TaPt (space group P4/nmm), -1.5% biaxial strain in the (100) plane by r²SCAN => density of states within about 0.2 eV of the Fermi level 0.439 states/eV per atom, mean Fermi velocity 5.899 10⁵ m/s, energy relative to the unstrained cell 6.126 meV/atom, mean in-plane stress, positive in tension -3.727 GPa
trigonal ZrTi (space group P-3m1), 4 + 4 superlattice by r²SCAN => density of states within about 0.4 eV of the Fermi level 1.210 states/eV per atom
triclinic In2P2S2Te5Se (space group P1), -0.5% uniaxial strain along [010] by HSE06 => calculated smallest direct gap 1.421 eV
trigonal Zn3STe2 (space group P-3m1) by PBEsol (remark: without LO-TO splitting) => highest zone-center phonon frequency 198 cm⁻¹
tetragonal Ti2Mo2N3 (space group I4/mmm) by HSEsol => volume 10.3 Å³ per atom
tetragonal Sn2PbSSeTe (space group I4mm) by LDA => volume 26.9 Å³ per atom
Cs2K2CdP2 (space group R-3m) by PET-MAD-S 1.6 (machine-learned potential) => formation energy -0.47 eV per atom
CoPdCu2N (space group P4/mmm), -4.5% biaxial strain in the (001) plane, other dimensions held by r²SCAN => spin polarisation near the Fermi level -60.13 %, largest spin moment on one atom 1.619 μB, mean in-plane stress, positive in tension -23.67 GPa
hexagonal SrHgSn (space group P6_3mc), +1% uniaxial strain along [0001] by r²SCAN => density of states within about 0.2 eV of the Fermi level 0.143 states/eV per atom, energy relative to the unstrained cell 0.128 meV/atom, uniaxial stress, positive in tension 0.143 GPa
rhombohedral MgAl2HfO6 (space group R3), on the lattice of MgGa2HfO6 by MACE-MPA-0 (machine-learned potential) (remark: without LO-TO splitting) => highest zone-center phonon frequency 637 cm⁻¹
TiV2Rh9 (space group P-3m1) by r²SCAN => density of states within about 0.4 eV of the Fermi level 0.661 states/eV per atom
rhombohedral ZnHg3SeTe3 (space group R3m) by r²SCAN (remark: without LO-TO splitting) => highest zone-center phonon frequency 180 cm⁻¹
Mg6AlGe (space group P4/mmm) by OFR2 => formation energy -0.04 eV per atom
Ni3Sb (space group Pm-3m) by TPSS => calculated band gap 0.00 eV
rhombohedral ScGaAl2O6 (space group R3m) by PBEsol => elastic Debye temperature 697.5 K
monoclinic Li2ScBiTe4 (space group P2/m) by PBEsol => lowest optical phonon at the zone centre (negative if imaginary) 30.89 cm⁻¹
tetragonal MgAg2SnS4 (space group P-42m), -1% biaxial strain in the (001) plane by PBEsol => lowest optical phonon at the zone centre (negative if imaginary) 21.52 cm⁻¹
trigonal InSiS3 (space group P-31m) by HSE06+D3 => calculated smallest direct gap 2.999 eV
monoclinic Cs4AuI2Cl (space group P2/m) by SevenNet-l3i5+D3(BJ) (machine-learned potential) => shear modulus (Hill average) 3.79 GPa, Young's modulus (Hill average) 10.16 GPa, highest zone-centre vibration of the computed cell 102.7 cm⁻¹, Poisson's ratio (Hill average) 0.342, longitudinal speed of sound in a polycrystal 1.926 km/s, transverse speed of sound in a polycrystal 0.944 km/s
orthorhombic Ge7C (space group Amm2), +1.6% biaxial strain in the (001) plane by PET-MAD-S 1.6 (machine-learned potential) => volume 20.2 Å³ per atom
trigonal Cd3Hg3Se5Te (space group P3m1) by HISS => mean electron effective mass 0.06 electron masses
Zr2Ge (space group I4/mcm) by HSE06 => bulk modulus 130 GPa
tetragonal Mg4La5Y3 (space group I4/mmm) by r²SCAN => density 4.605 g/cm³, mean distance to the nearest neighbour 3.408 Å, lattice constant a 5.438 Å, lattice constant c 25.81 Å, mean distance from La to its 12 nearest neighbours 3.657 Å, mean distance from Y to its 12 nearest neighbours 3.597 Å
rhombohedral TaBSe (space group R-3m) by r²SCAN+D3(BJ) (remark: without LO-TO splitting) => highest zone-center phonon frequency 663 cm⁻¹
rhombohedral B4PAs2Sb (space group R3m) by MS2 => calculated smallest direct gap 2.162 eV
trigonal CaMg5As4 (space group P-3m1) by PBEsol => calculated smallest direct gap 1.169 eV
orthorhombic Ca6Cu2AuBi3 (space group Immm) by PET-OMat-S (machine-learned potential) => transverse speed of sound in a polycrystal 1.831 km/s, elastic Debye temperature 201.2 K
tetragonal GeSi3 (space group P-4m2), at 1 GPa by r²SCAN => lattice constant a 3.870 Å, lattice constant c 5.466 Å, density 3.183 g/cm³, mean distance to the nearest neighbour 2.361 Å, shortest distance from Ge to its first shell of neighbours 2.385 Å, longest distance from Ge to its first shell of neighbours 2.385 Å
HfV2Ga4 (space group I4/mmm) by HSE06 => density of states within about 0.2 eV of the Fermi level 0.275 states/eV per atom
trigonal CaRhO6I (space group P312) by MACE-MPA-0+D3(BJ) (machine-learned potential) => lowest optical phonon at the zone centre (negative if imaginary) 165.8 cm⁻¹
tetragonal TiMo7 (space group P4/mmm), -3% biaxial strain in the (001) plane by r²SCAN => calculated band gap 0.00 eV
ScAlRu2 (space group Fm-3m) by AM05 => formation energy -0.55 eV per atom